DFT results

Formula, Space group, System, Theory, Remark, Room-temperature resistivity [micro-ohm cm], experiment
MgPdNiIn, F-43m, -, PBEsol, -, 7.3, -
Sc₂GeTe, P6₃/mmc, -, r2SCAN, doubtful, 29.7, -
titanium molybdenum nitride Ti₃MoN₂, Imm2, -, PBEsol, -, 63.7, -
Ti₂CS, R3m, -, r2SCAN, doubtful, 26.1, "Ti2CS (211 MAX phase, P63/mmc): resistivity = 52 μΩ cm (300 K)"
lanthanum nickel ruthenium silicide LaNiRuSi₂, I4̄m2, in the LaNiRuGe₂ lattice, r2SCAN, -, 27.5, -
barium nickel copper arsenide Ba₂NiCuAs₂, P6̄m2, -, r2SCAN, doubtful, 34.3, -
Ti₂NAs, R3m, -, r2SCAN, -, 23.3, -
AgAuSn, F-43m, -, PBEsol, -, 19.3, -
intermetallic Y₂ZnAl₆, C2/m, -, r2SCAN, -, 19.9, -
intermetallic Mo₂RhPt, Pmmm, -, r2SCAN, -, 18.7, -
intermetallic Zr₂MoIn, P4/mmm, -, r2SCAN, -, 36.0, -
palladium silicide Pd₃Si, C2/m, -, PBEsol, -, 23.3, -